When Ir3Rh3Pt2Al8 (space group Fmm2) is calculated with DFT (r2SCAN) (remark: doubtful: the k-mesh, or the interpolation on it, may be too coarse), the cell length a is 6.475 Å, the b is 8.203 Å and the unit cell dimension c is 16.40 Å. When Cd substituting for Tl in CsHgTlCl6 (space group P312) (1 in 6) is calculated with DFT (r2SCAN), the cell length a is 6.856 Å, the unit cell dimension c is 7.808 Å, the mean dopant-site bond length (CN = 6) is 2.637 Å and the volume change per atom is -0.380 %.